Simulation summary

We ran optB88-vdW on Pt1 S2 Se2 Sn1 in Pm and found that its theoretical widest gap near the Fermi level is 0.681 eV and its theoretical gap between filled and empty levels is 0.681 eV. We ran LDA on the neutral Cu interstitial in Al3 B1 N4 in Cmc2₁ (supercell size: 32 atoms) and found that its theoretical widest gap near the Fermi level is 2.588 eV and its theoretical gap between filled and empty levels is 0.000 eV.